Computed values

| Compound | Symmetry | Theory | Remark | Energy of mixing from LiTaO3 and LiNbO3 in the R3c structure [meV/atom] |
|---|---|---|---|---|
| Li2TaNbO6 | R3 | DFT-LDA | doubtful: it includes the strain energy of another functional's geometry | 2.045 |